{"formula": "Bi at the Cu(111)/Al-terminated wurtzite AlN(0001) coincidence interface", "case": "most open Cu site substituted (one solute per 0.72 nm²), 13:9 commensurate cells, misorientation 13.9°, AlN strains -2.2% and -2.2%", "xc": "r2SCAN", "remark": "not checked against measurements; an idealized interface, with no sites tried inside the AlN", "segregation energy relative to a substitutional site in bulk Cu (negative = favorable segregation) [eV]": -0.59}
{"formula": "F at the coincidence interface of Cu(111) with N-terminated WC-type TaN(0001)", "case": "substituting for Cu 2.9 Å from the interface plane, one solute atom per 0.66 nm², matched at 4:3 surface cells, rotated by 30°, TaN strained by -0.6% and -0.6%", "xc": "r2SCAN", "remark": "not checked against measurements; an idealized interface, with no sites tried inside the TaN", "segregation energy relative to a substitutional site in bulk Cu (negative = favorable segregation) [eV]": 0.06}
{"formula": "Nb at the Σ11 (113)[1-10] symmetric tilt grain boundary of fcc Cu", "case": "Cu substitutional site, 1.2 Å off the boundary plane, 1 solute/0.85 nm²", "xc": "r2SCAN", "remark": "this method missed its lab check", "segregation energy relative to a substitutional site in bulk Cu (negative = favorable segregation) [eV]": -0.16}
{"formula": "La solute at the Cu(111)∥bcc-Ta(110) CSL interface", "case": "most open Cu site substituted, 1 solute/0.78 nm², supercell of 14:10 surface cells, relative rotation 10.2°, strain in Ta 3.1% and -2.7%", "xc": "r2SCAN", "remark": "not checked against measurements; an idealized interface, with no sites tried inside the Ta", "segregation energy relative to a substitutional site in bulk Cu (negative = favorable segregation) [eV]": -0.17}
{"formula": "interfacial Hf in the coincidence cell of Cu(111) on Ta-terminated trigonal Ta2N(0001)", "case": "area per solute 0.72 nm², supercell with 13:9 surface cells, rotation angle 13.9°, in-plane strains in Ta2N of -1.2% and -1.2%", "xc": "RPBE", "remark": "not checked against measurements; an idealized interface, with no sites tried inside the Ta2N", "segregation energy at the most stable site, relative to a substitutional site in bulk Cu (negative = favorable segregation) [eV]": -0.37}
{"formula": "Ti at the coincidence interface of Cu(111) with two sheets of 2H-MoS2", "case": "area per solute 1.04 nm², supercell with 19:12 surface cells, rotation angle 6.6°, in-plane strains in MoS2 of -0.2% and -0.2%", "xc": "rev-vdW-DF2", "remark": "not checked against measurements; an idealized interface, with no sites tried inside the MoS2", "segregation energy at the most stable site, relative to a substitutional site in bulk Cu (negative = favorable segregation) [eV]": -0.49}
{"formula": "Si-segregated Cu(001)/TiN(001) coincidence interface", "case": "substituting for Cu 3.3 Å from the interface plane, one solute atom per 0.83 nm², matched at 13:9 surface cells, rotated by 33.7°, TiN strained by 1.5% and 1.5%", "xc": "r2SCAN", "remark": "not checked against measurements; an idealized interface, with no sites tried inside the TiN", "segregation energy relative to a substitutional site in bulk Cu (negative = favorable segregation) [eV]": -0.20}
{"formula": "Cu(111)/double-layer graphene coincidence interface containing Pt", "case": "solute replacing Cu at its most open site, area per solute 0.66 nm², 12:13 surface unit-cell matching, misorientation 16.1°, graphene ε = -1.5% / -1.5%", "xc": "r2SCAN+rVV10", "remark": "not checked against measurements; an idealized interface, with no sites tried inside the graphene", "segregation energy relative to a substitutional site in bulk Cu (negative = favorable segregation) [eV]": -0.18}
{"formula": "tantalum at the coincidence-lattice interface between Cu(111) and the C-terminated (-1-1-1) face of cubic 3C-SiC", "case": "most open Cu site substituted (one solute per 0.72 nm²), 13:9 commensurate cells, misorientation 13.9°, SiC strains -1.4% and -1.4%", "xc": "r2SCAN", "remark": "not checked against measurements; an idealized interface, with no sites tried inside the SiC", "segregation energy relative to a substitutional site in bulk Cu (negative = favorable segregation) [eV]": -0.21}
{"formula": "Ga at the Cu(111)/α-quartz SiO2(0001) coincidence interface with O-terminated SiO2", "case": "area per solute 0.66 nm², supercell with 4:1 surface cells, rotation angle 0°, in-plane strains in SiO2 of 2.8% and 2.8%", "xc": "PBEsol", "remark": "not checked against measurements; an idealized interface, with no sites tried inside the SiO2", "segregation energy at the most stable site, relative to a substitutional site in bulk Cu (negative = favorable segregation) [eV]": -0.48}